Computed values

With r2SCAN+rVV10, we obtain for Ca2CuSb2 [Cmc21] an elastic constant (C11) of 103 GPa, an elastic constant (C12) of 42.5 GPa, an elastic constant (C13) of 35.6 GPa, an elastic constant (C22) of 75.8 GPa, an elastic constant (C23) of 32.0 GPa and an elastic constant (C33) of 32.2 GPa.
With r²SCAN, we obtain for Al$_9$BaSr$_4$ [R$\bar{3}$m] an elastic constant (C11) of 93.2 GPa, an elastic constant (C12) of 22.9 GPa, an elastic constant (C13) of 20.3 GPa, an elastic constant (C33) of 89.3 GPa, an elastic constant (C44) of 34.9 GPa and an elastic constant (C14) of 6.5 GPa.